First-principles data

Q: What does PBEsol give for BaSnZr$_2$O$_6$ [#123]?
A: The mass density is 6.158 g/cm3, the mean nearest-neighbour (NN) spacing is 2.246 Å, the lattice parameter a is 4.162 Å, the c lattice constant is 8.318 Å and the average Sn-site bond length (12 nearest neighbors) is 2.933 Å.

Task: estimate the PET-OMat-S (machine-learned potential) result for ScYN$_2$ [#12].
Answer: wavenumber of the lowest-lying optical phonon at the Brillouin zone centre (negative if imaginary) 107.4 cm⁻¹